Compound; Symmetry; Case; Functional; Remark; Result
L12 Al3Sc; Pm-3m, No. 221; geometry optimized at the r²SCAN level; PBEsol + Boltzmann transport with a constant mean free path; the same calculation in r2SCAN missed its lab check; ordinary R_H (295 K, B → 0) -0.318 ×10⁻¹⁰ m³/C
LuPtSi (lutetium platinum silicide); Pnma, No. 62; r2SCAN cell and atomic positions, with c > a > b; HSE06 + Boltzmann transport with a constant relaxation time; "the same calculation in r2SCAN missed its lab check on Hall coefficients for a constant mean free path; so anisotropic that a polycrystal's value can lie far from the mean"; "weak-field ordinary Hall coefficient at 295 K with the magnetic field along the a axis 5.98 ×10⁻¹⁰ m³/C; low-field ordinary Hall constant at 295 K for a field applied along the b direction (positive if hole-like) 1.01 ×10⁻¹⁰ m³/C; ordinary Hall resistivity per unit field ρ_H/B at 295 K for weak B along c (negative for electron-like conduction) 2.93 ×10⁻¹⁰ m³/C; direction-averaged ordinary low-field Hall coefficient R_H at 295 K (negative for electrons) 3.31 ×10⁻¹⁰ m³/C"
ScIr3B; Pm-3m; r2SCAN structure; r2SCAN + spin-orbit coupling + Boltzmann transport with a constant relaxation time; the same calculation in r2SCAN missed its lab check on Hall coefficients for a constant mean free path; ordinary R_H (295 K, B → 0) 0.261 ×10⁻¹⁰ m³/C
PdGa5; I4/mcm; r2SCAN structure; LAK + Boltzmann transport with a constant relaxation time; "the same calculation in r2SCAN missed its lab check on Hall coefficients for a constant mean free path; so anisotropic that a polycrystal's value can lie far from the mean"; "weak-field ordinary Hall coefficient at 295 K with the magnetic field along the a axis 5.43 ×10⁻¹⁰ m³/C; ordinary Hall resistivity per unit field ρ_H/B at 295 K for weak B along c (negative for electron-like conduction) 6.22 ×10⁻¹⁰ m³/C; direction-averaged ordinary low-field Hall coefficient R_H at 295 K (negative for electrons) 5.69 ×10⁻¹⁰ m³/C"
Cs2Cu5Se4 (cesium copper selenide); Cmcm, No. 63; r2SCAN-optimized geometry with lattice parameters a < c < b; PBEsol + Boltzmann transport with a constant mean free path; "the same calculation in r2SCAN missed its lab check; a component's sign depends on the scattering that is assumed; so anisotropic that a polycrystal's value can lie far from the mean; numerically unsure, as it hardly conducts in one direction"; "weak-field ordinary Hall coefficient at 295 K with the magnetic field along the a axis 77.4 ×10⁻¹⁰ m³/C; low-field ordinary Hall constant at 295 K for a field applied along the b direction (positive if hole-like) 13.0 ×10⁻¹⁰ m³/C; ordinary Hall resistivity per unit field ρ_H/B at 295 K for weak B along c (negative for electron-like conduction) 8.38 ×10⁻¹⁰ m³/C; direction-averaged ordinary low-field Hall coefficient R_H at 295 K (negative for electrons) 32.9 ×10⁻¹⁰ m³/C"
NbNiSi (niobium nickel silicide); Pnma, No. 62; r2SCAN cell and atomic positions, with c > a > b; HSE06 + Boltzmann transport with a constant mean free path; "the same calculation in r2SCAN missed its lab check; a component's sign depends on the scattering that is assumed"; "weak-field ordinary Hall coefficient at 295 K with the magnetic field along the a axis -2.12 ×10⁻¹⁰ m³/C; low-field ordinary Hall constant at 295 K for a field applied along the b direction (positive if hole-like) -0.952 ×10⁻¹⁰ m³/C; ordinary Hall resistivity per unit field ρ_H/B at 295 K for weak B along c (negative for electron-like conduction) -3.20 ×10⁻¹⁰ m³/C; direction-averaged ordinary low-field Hall coefficient R_H at 295 K (negative for electrons) -2.09 ×10⁻¹⁰ m³/C"
YNiAl intermetallic; P-62m, No. 189; geometry optimized at the r²SCAN level; r2SCAN + spin-orbit coupling + Boltzmann transport with a constant relaxation time; "the same calculation in r2SCAN missed its lab check on Hall coefficients for a constant mean free path; a component's sign depends on the scattering that is assumed; so anisotropic that a polycrystal's value can lie far from the mean"; "weak-field ordinary Hall coefficient at 295 K with the magnetic field along the a axis 2.17 ×10⁻¹⁰ m³/C; ordinary Hall resistivity per unit field ρ_H/B at 295 K for weak B along c (negative for electron-like conduction) 0.578 ×10⁻¹⁰ m³/C; direction-averaged ordinary low-field Hall coefficient R_H at 295 K (negative for electrons) 1.64 ×10⁻¹⁰ m³/C"
Pt5Bi8I3 (platinum bismuth iodide); C2/m, No. 12; r2SCAN-relaxed structure, b < c < a; HSE06 + Boltzmann transport with a constant relaxation time; "the same calculation in r2SCAN missed its lab check on Hall coefficients for a constant mean free path; without dispersion, so weakly bound layers or chains may lie too far apart; so anisotropic that a polycrystal's value can lie far from the mean"; direction-averaged ordinary low-field Hall coefficient R_H at 295 K (negative for electrons) 9.01 ×10⁻¹⁰ m³/C
Rh2Si (rhodium silicide); Pnma, No. 62; r2SCAN cell and atomic positions, with c > a > b; r2SCAN + Boltzmann transport with a constant mean free path; "this method missed its lab check; the bands' parts of the mean Hall coefficient nearly cancel, so unequal scattering could change even its sign"; "weak-field ordinary Hall coefficient at 295 K with the magnetic field along the a axis 0.212 ×10⁻¹⁰ m³/C; low-field ordinary Hall constant at 295 K for a field applied along the b direction (positive if hole-like) -2.12 ×10⁻¹⁰ m³/C; ordinary Hall resistivity per unit field ρ_H/B at 295 K for weak B along c (negative for electron-like conduction) -3.27 ×10⁻¹⁰ m³/C; direction-averaged ordinary low-field Hall coefficient R_H at 295 K (negative for electrons) -1.73 ×10⁻¹⁰ m³/C"
Td-NbIrTe4; Pmn21; r2SCAN structure, axes a < b < c; LAK + Boltzmann transport with a constant relaxation time; "the same calculation in r2SCAN missed its lab check on Hall coefficients for a constant mean free path; without dispersion, so weakly bound layers or chains may lie too far apart; its Fermi surface is small, so slight doping could change this greatly; so anisotropic that a polycrystal's value can lie far from the mean"; "weak-field ordinary Hall coefficient at 295 K with the magnetic field along the a axis 421 ×10⁻¹⁰ m³/C; low-field ordinary Hall constant at 295 K for a field applied along the b direction (positive if hole-like) 124 ×10⁻¹⁰ m³/C; ordinary Hall resistivity per unit field ρ_H/B at 295 K for weak B along c (negative for electron-like conduction) -181 ×10⁻¹⁰ m³/C; direction-averaged ordinary low-field Hall coefficient R_H at 295 K (negative for electrons) 121 ×10⁻¹⁰ m³/C"
BaZnSi (barium zinc silicide); P63/mmc, No. 194; geometry optimized at the r²SCAN level; LAK + Boltzmann transport with a constant relaxation time; "the same calculation in r2SCAN missed its lab check on Hall coefficients for a constant mean free path; the mean Hall coefficient's sign depends on the scattering that is assumed; so anisotropic that a polycrystal's value can lie far from the mean"; "weak-field ordinary Hall coefficient at 295 K with the magnetic field along the a axis -13.6 ×10⁻¹⁰ m³/C; ordinary Hall resistivity per unit field ρ_H/B at 295 K for weak B along c (negative for electron-like conduction) 59.6 ×10⁻¹⁰ m³/C; direction-averaged ordinary low-field Hall coefficient R_H at 295 K (negative for electrons) 10.8 ×10⁻¹⁰ m³/C"
CoGa3; P42/mnm; r2SCAN structure; r2SCAN + spin-orbit coupling + Boltzmann transport with a constant relaxation time; "the same calculation in r2SCAN missed its lab check on Hall coefficients for a constant mean free path; the mean Hall coefficient's sign depends on the scattering that is assumed"; "weak-field ordinary Hall coefficient at 295 K with the magnetic field along the a axis 0.574 ×10⁻¹⁰ m³/C; ordinary Hall resistivity per unit field ρ_H/B at 295 K for weak B along c (negative for electron-like conduction) -12.6 ×10⁻¹⁰ m³/C; direction-averaged ordinary low-field Hall coefficient R_H at 295 K (negative for electrons) -3.81 ×10⁻¹⁰ m³/C"